a-SiO2 (4.1 OH/nm²), etch step (*O)2SiF2 + FNO(g) → (*O)SiF3 + *ONO (FNO breaking the Si-O back bond; once the site has reacted with 1 HF), attack on the 1.61 Å bond of the Si with pre-reaction bonds to F (1.57, 1.58 Å) and O (1.60, 1.61 Å), in a cell of 1.45 nm² | rev-vdW-DF2//r2SCAN+rVV10 (remark: r2SCAN+rVV10 missed its lab check on barriers; a lower path may exist; one patch of a glass that a learned potential made; one site of one small amorphous model; the surface is metastable, as it has a lower form) | activation barrier (from the adsorbed state) 0.49 eV | transition-state energy (relative to the separated reactants) 0.01 eV | reverse barrier 0.42 eV